DFT results

[r2SCAN] a-SiO2/(Ba,Tl)Ox/a-HfO2 (Ba:Tl = 75:25 in the interlayer) (remark: a learned potential made the glass): increase in total thickness (Δd) = 2.99 Å, per-cation energy referenced to the corresponding crystalline oxide = -1.21 eV
[r2SCAN] a-SiO2/(Li,Zr)Ox/a-HfO2 (Li:Zr = 50:50 in the interlayer) (remark: a learned potential made the glass): increase in total thickness (Δd) = 1.78 Å, per-cation energy referenced to the corresponding crystalline oxide = -0.191 eV
[r2SCAN] a-SiO2/BO_x/a-HfO2 (remark: a learned potential made the glass): increase in total thickness (Δd) = 2.22 Å, per-cation energy referenced to the corresponding crystalline oxide = 0.133 eV
[r2SCAN] a-SiO2/(Tb,Tl)Ox/a-HfO2 (Tb:Tl = 50:50 in the interlayer) (remark: a learned potential made the glass): increase in total thickness (Δd) = 2.65 Å, per-cation energy referenced to the corresponding crystalline oxide = -0.359 eV